tetragonal AsB₂N (#115), biaxially strained by +2% in the (001) plane by GFN1-xTB (tight binding) -> strain energy per atom 9.966 meV/atom, average in-plane stress (tensile positive) 8.055 GPa